Calculated properties

In the lab, LiMgBi (F-43m) shows a band gap of 0.4 eV (antifluorite type). We ran GW (G0W0@PBE) on half-Heusler LiMgBi (F-43m) and found that its theoretical bandgap energy is 1.41 eV.